Task: estimate the r²SCAN+rVV10 result for Te6 Ti5 (C2/m).
Answer: theoretical density 6.39 g/cc, energy relative to competing phases 34 meV atom⁻¹, cohesive energy Ec 4.43 eV atom⁻¹ and total density of states (TDOS) at EF 0.47 per eV per atom